Computed values

Crystal, Symmetry, Case, Method, Remark, Result
film of Hf0.5Zr0.5O2 on SiO2-covered Si(001), -, Si atom (bonded to 1 O at 1.68 Å and 3 Si at 2.39 to 2.49 Å; 1.3 Å from the defect's centre; 0.3 Å into the Si from the Si/SiO2 interface at the channel's upper face) at an O vacancy (charge 0; 0.1 Å into the amorphous SiO2 from the Si/SiO2 interface at the channel's upper face) in a stack, PBEsol ΔSCF on HSE06 geometries, atoms' shifts narrowly missed their lab check; one small model of the interface; the frozen core made Si's shifts 12% too large in test molecules, ΔEB(Si 2p) referenced to the mean EB inside the Si without the defect 1.22 eV; initial-state Si 2p CLS vs. the mean line of the defect-free Si interior 1.00 eV; final-state contribution to the Si 2p core-level shift relative to the mean line inside defect-free Si 0.22 eV
SiO2-capped Si0.5Ge0.5(001) pseudomorphically strained to silicon, -, Si atom (bonded to 2 O at 1.65 to 1.66 Å and 2 Si at 2.30 to 2.32 Å; 2.5 Å from the defect's centre; 0.8 Å into the Si0.5Ge0.5 from the interface) at interstitial H (charge -1; 3.3 Å into the Si0.5Ge0.5 from the interface) in a stack, r2SCAN ΔSCF on HSE06 geometries, atoms' shifts narrowly missed their lab check; one small model of the interface; the alloy is an ordered stand-in; the frozen core made Si's shifts 12% too large in test molecules, Si 2p binding energy minus its average over interior sites of the Si0.5Ge0.5 without the defect 0.98 eV
SiO2 on the polar planes of SiC (4H polytype), -, Si atom (bonded to 1 H at 1.44 Å and 3 O at 1.61 to 1.64 Å; bonded to the added H; 2.6 Å into the amorphous SiO2 from the interface at the Si face (0001) of 4H-SiC) at an O vacancy with added 2 H (charge 0; 1.0 Å into the amorphous SiO2 from the interface at the Si face (0001) of 4H-SiC) in a stack, PBEsol ΔSCF on HSE06 geometries, atoms' shifts narrowly missed their lab check; one small model of the interface; the frozen core made Si's shifts 12% too large in test molecules, Si 2p binding energy shift with respect to the same atom without the defect -0.81 eV; contribution of initial-state effects to the silicon 2p XPS shift compared with the same atom without the defect -0.65 eV; final-state term of ΔEB(Si 2p) relative to the same atom in the defect-free model -0.16 eV
monoclinic HfO2(001)/amorphous SiO2 stack, -, Si atom (bonded to 4 O at 1.60 to 1.65 Å; 3.5 Å from the defect's centre; 4.3 Å into the amorphous SiO2 from the other interface) at interstitial H (charge +1; 6.7 Å into the amorphous SiO2 from the interface) in a stack, r2SCAN ΔSCF on HSE06 geometries, atoms' shifts narrowly missed their lab check; one small model of the interface; the frozen core made Si's shifts 12% too large in test molecules, Si 2p chemical shift from the average binding energy in the bulk-like region of the amorphous SiO2 in the absence of the defect 0.78 eV
HfO2/SiO2 on Si0.75Ge0.25(001) pseudomorphically strained to Si, -, "Si atom (bonded to 1 F at 1.63 Å, 1 O at 1.65 Å, 1 Si at 2.35 Å and 1 Ge at 2.43 Å; bonded to the added F; 0.3 Å into the Si0.75Ge0.25 from the Si0.75Ge0.25/SiO2 interface at the channel's upper face) at an O vacancy with added 2 F (charge 0; 0.2 Å into the Si0.75Ge0.25 from the Si0.75Ge0.25/SiO2 interface at the channel's upper face) in a stack", r2SCAN ΔSCF on HSE06 geometries, atoms' shifts narrowly missed their lab check; one small model of the interface; the alloy is an ordered stand-in; the frozen core made Si's shifts 12% too large in test molecules, Si 2p binding energy shift with respect to the same atom without the defect 0.25 eV
SiO2-covered Si3N4, -, Si atom (bonded to 3 N at 1.72 to 1.75 Å and 1 Se at 2.29 Å; bonded to the added Se; 6.0 Å into the amorphous Si3N4 from the other interface) at an N dangling bond (backed by two Si) with Se in place of the N (charge +1; spin moment 1 μB; 5.5 Å into the amorphous Si3N4 from the interface) in a stack, HSE06 ΔSCF, atoms' shifts narrowly missed their lab check; one small model of the interface; the mean of any spin-split line; the frozen core made Si's shifts 12% too large in test molecules, Si 2p chemical shift from the average binding energy in the bulk-like region of the amorphous Si3N4 in the absence of the defect 0.96 eV
SiO2 on (110) silicon, -, Si atom (bonded to 3 O at 1.62 to 1.65 Å and 1 Si at 2.43 Å; 1.4 Å from the defect's centre; 4.4 Å into the amorphous SiO2 from the interface) at an O vacancy (charge 0; 3.4 Å into the amorphous SiO2 from the interface) in a stack, PBEsol ΔSCF on HSE06 geometries, atoms' shifts narrowly missed their lab check; one small model of the interface; the frozen core made Si's shifts 12% too large in test molecules; includes this model's interface dipole, ΔEB(Si 2p) referenced to the mean EB inside the Si without the defect 3.01 eV; initial-state Si 2p CLS vs. the mean line of the defect-free Si interior 1.16 eV; final-state contribution to the Si 2p core-level shift relative to the mean line inside defect-free Si 1.85 eV
SiO2-capped Si0.75Ge0.25(110) pseudomorphically strained to silicon, -, Si atom (bonded to 3 O at 1.62 to 1.64 Å and 1 Si at 2.41 Å; 1.2 Å from the defect's centre; 4.0 Å into the amorphous SiO2 from the interface) at an O vacancy (charge 0; 3.4 Å into the amorphous SiO2 from the interface) in a stack, PBEsol ΔSCF on HSE06 geometries, atoms' shifts narrowly missed their lab check; one small model of the interface; the frozen core made Si's shifts 12% too large in test molecules; includes this model's interface dipole, "Si 2p binding energy minus its average over interior sites of the Si0.75Ge0.25 without the defect 3.06 eV; silicon 2p chemical shift excluding final-state screening, referred to the average photoemission line inside the Si0.75Ge0.25 without the defect 1.24 eV; ΔEB(Si 2p), final-state component, referred to the average line inside the Si0.75Ge0.25 in the defect-free structure 1.82 eV"
Si4O5N2 on Si(001), -, Si atom (bonded to 2 O at 1.63 Å and 2 N at 1.71 to 1.78 Å; bonded to the added O; 4.1 Å into the amorphous Si4O5N2 from the interface) at a Si dangling bond (backed by two N and one O) with added OH (charge 0; 4.2 Å into the amorphous Si4O5N2 from the interface) in a stack, r2SCAN ΔSCF on HSE06 geometries, atoms' shifts narrowly missed their lab check; one small model of the interface; the frozen core made Si's shifts 12% too large in test molecules, Si 2p binding energy shift with respect to the same atom without the defect 0.59 eV
alpha-quartz SiO2, P3221, "potassium interstitial defect complexed with substitutional carbon on the oxygen site, charge -1, atom: Si with 3 O at 1.64 to 1.68 Å and 1 C at 1.75 Å, part of the defect", HSE06 ΔSCF on r2SCAN geometries, such values missed their lab check; the frozen core may make Si's shifts 10 to 20% too large, Si 2p binding energy shift with respect to the pristine bulk -1.99 eV
GaN(1-100) with an overlayer of SiO2, -, Si atom (bonded to 3 O at 1.65 to 1.67 Å and 1 Si at 2.44 Å; 1.3 Å from the defect's centre; 5.7 Å into the amorphous SiO2 from the interface) at an O vacancy (charge 0; 5.5 Å into the amorphous SiO2 from the interface) in a stack, PBEsol ΔSCF on HSE06 geometries, atoms' shifts narrowly missed their lab check; one small model of the interface; the frozen core made Si's shifts 12% too large in test molecules, Si 2p binding energy shift with respect to the same atom without the defect -0.47 eV; contribution of initial-state effects to the silicon 2p XPS shift compared with the same atom without the defect -0.01 eV; final-state term of ΔEB(Si 2p) relative to the same atom in the defect-free model -0.46 eV
atomistic model 2 of the all-amorphous SiO2-on-InGaZnO4 stack, -, Si atom (bonded to 3 O at 1.62 Å and 1 N at 1.67 Å; bonded to the added N; 3.2 Å into the amorphous SiO2 from the interface) at an O vacancy with added N (charge -1; 1.7 Å into the amorphous SiO2 from the interface) in a stack, PBEsol ΔSCF on HSE06 geometries, atoms' shifts narrowly missed their lab check; one small model of the interface; the frozen core made Si's shifts 12% too large in test molecules, Si 2p chemical shift from the average binding energy in the bulk-like region of the amorphous SiO2 in the absence of the defect -1.30 eV; initial-state contribution to the Si 2p core-level shift relative to the mean line position inside defect-free amorphous SiO2 -1.01 eV; core-hole relaxation contribution to the Si 2p chemical shift vs. the defect-free a-SiO2 interior average -0.29 eV